Crystal, Case, Functional, Remark, "E_sol (vs. free gas, < 0 if bound) [eV]"
"phosphosilicate glass (P/Si molar ratio 0.125, simulated as Si32P4O74)", "one H2 molecule, lowest-energy interstitial site of one cell, centre 3.02 Å from the nearest pristine host atom, shortest contact with the host H···O 2.79 Å", PBE0-D3(BJ) on r2SCAN+rVV10 geometries, not checked against measurements; the glass is a bond-switching model, -0.16